DFT-r2SCAN gives V3W13 (Amm2) a colour parameter L* of 79, a CIELAB a* (+ red, − green) of 2, a b* value of 2 and a CIELAB chroma C* of 3. DFT-r2SCAN predicts that orthorhombic Cu$_{2}$MgSi (Cmcm) has a colour parameter L* of 82, a CIELAB a* (+ red, − green) of -6, a b* value of 13 and a CIELAB chroma C* of 14. DFT-r2SCAN gives orthorhombic AlPdY a colour parameter L* of 80, a CIELAB a* (+ red, − green) of 0.00, a b* value of 4 and a CIELAB chroma C* of 4. DFT-r2SCAN predicts that monoclinic C$_{5}$Ca$_{2}$Ni$_{3}$Sr$_{2}$ (C2/m) has a colour parameter L* of 65, a CIELAB a* (+ red, − green) of -1, a b* value of 2 and a CIELAB chroma C* of 2. DFT-r2SCAN gives orthorhombic Au$_{3}$Ba$_{3}$Pt$_{2}$ (Cmcm) a colour parameter L* of 68, a CIELAB a* (+ red, − green) of 1, a b* value of -1 and a CIELAB chroma C* of 1. DFT-r2SCAN predicts that pyrite-type osmium(IV) oxide has a colour parameter L* of 91, a CIELAB a* (+ red, − green) of -16, a b* value of 29 and a CIELAB chroma C* of 33. DFT-r2SCAN gives tetragonal Hg$_{5}$Mn$_{2}$ (P4/mbm) a colour parameter L* of 86, a CIELAB a* (+ red, − green) of -1, a b* value of 1 and a CIELAB chroma C* of 2. r²SCAN+rVV10 gives monoclinic Se$_{3}$Sn$_{2}$Tl$_{2}$ (C2/m) a colour parameter L* of 77, a CIELAB a* (+ red, − green) of -2, a b* value of -2 and a CIELAB chroma C* of 3. DFT-r2SCAN gives tetragonal AuLa$_{4}$ (I4/m) a colour parameter L* of 85, a CIELAB a* (+ red, − green) of 0.00, a b* value of 2 and a CIELAB chroma C* of 2. DFT-r2SCAN gives tetragonal Mn$_{2}$PdPt (I4/mmm) a colour parameter L* of 85, a CIELAB a* (+ red, − green) of -1, a b* value of 0.00 and a CIELAB chroma C* of 1. DFT-r2SCAN gives tetragonal CaCu$_{3}$Y$_{2}$ (P4/mmm) a colour parameter L* of 70, a CIELAB a* (+ red, − green) of 2, a b* value of 13 and a CIELAB chroma C* of 13. DFT-r2SCAN predicts that orthorhombic Ag$_{4}$MgSc (Cmmm) has a colour parameter L* of 76, a CIELAB a* (+ red, − green) of 1, a b* value of 4 and a CIELAB chroma C* of 4.